First-principles data

| Crystal | Symmetry | System | Functional | Remark | Result | experiment |
|---|---|---|---|---|---|---|
| Heusler LiAg2Sn | Fm-3m | - | PBEsol | - | formation energy -0.26 eV per atom | - |
| BiSbSeTe2 | - | two-dimensional crystal, 2L, θ = 180°, Te atop Se | optB86b-vdW | doubtful | electron affinity 4.52 eV | - |
| intermetallic RuFe2 | Fmmm, no. 69 | - | MACE-MPA-0 (machine-learned potential) | - | volume 12.9 Å³ per atom | - |
| TaNb2N3 | Cm | - | PBE | - | mean distance from N to its 6 nearest neighbours 2.236 Å | - |
| ZrSnSe4 | Cmmm | - | PBEsol | - | formation energy -0.68 eV per atom | - |
| cesium magnesium cadmium bromide Cs2MgCdBr6 | P-3m1, no. 164 | 1/1 superlattice | vdW-DF-cx | - | calculated band gap 3.43 eV | - |
| AlGaPAs | Pmm2, no. 25 | 1/1 superlattice | PBEsol | - | hole mass (harmonic mean over directions) 0.210 m_e | - |
| La2SbF2Cl | P4mm | - | revPBE+D3(BJ) | doubtful: it includes the strain energy of another functional's geometry | formation energy -2.71 eV per atom | - |
| SnGeSeTe | Pm, no. 6 | - | r²SCAN+rVV10 | - | formation energy -0.22 eV per atom | - |
| bismuth scandium aluminum oxide Bi2ScAlO6 | R3m, no. 160 | 1/1 superlattice | HSE06 | - | calculated band gap 3.94 eV | - |
| Cd2MgZnSeTe3 | Pm | 1 + 1 superlattice | PBE | - | hole mass (harmonic mean over directions) 0.221 m_e | - |
| cubic barium metatitanate | Pm-3m, no. 221 | - | PBEsol+SOC | - | electron effective mass 0.58 electron masses | BaTiO3 (P4mm): electron mass 6.5 m_e |
| lanthanum scandium silver oxide LaScAg2O4 | P2/c, no. 13 | 2/2 superlattice | PBEsol | doubtful | hole mass (harmonic mean over directions) 1.528 m_e | - |
| Hf3CN | R-3 | - | PBEsol | - | density 13.37 g/cm³; lattice constant a 5.567 Å; mean distance from Hf to its 4 nearest neighbours 2.257 Å | - |
| intermetallic TiNbRu4Al2 | P4/mmm, no. 123 | 1/1 superlattice | r2SCAN | doubtful: the average over energy may be far from the value at the Fermi level itself, and can even change the other way | density of states within about 0.4 eV of the Fermi level 0.320 states/eV per atom | - |
| ordered Mg0.5Zn0.5Te | P-4m2, no. 115 | - | PET-MAD-S 1.6+D3(BJ) (machine-learned potential) | - | volume 30.4 Å³ per atom | - |